We ran RPBE//r2SCAN+rVV10 on the reaction C2H2(g) → C2H2* (addition to dangling bonds; one C atom bonds to each site) at the two atoms of one dimer (bare Ge and bare Ge) on otherwise H-terminated Si(001)-(2×1) (2.36 nm² slab cell) (remark: not checked against measurements) and found that its binding energy before reaction (negative if bound) is -0.03 eV and its E_rxn (product vs. separated reactants) is -1.43 eV.